First-principles data

When the C_O defect in MgO (charge -1, spin 1/2, about D3d symmetry, nucleus: Mg with 5 O at 2.10 to 2.17 Å and 1 C at 2.11 Å, 2.11 Å from the atom with the most spin, mean of 6 alike) is calculated with hybrid DFT (HSE06) (remark: the isotropic part lacks core polarization), the isotropic ²⁵Mg hyperfine coupling a is -7.75 MHz and the axial ²⁵Mg hyperfine coupling b (A∥ = a + 2b) is -1.35 MHz.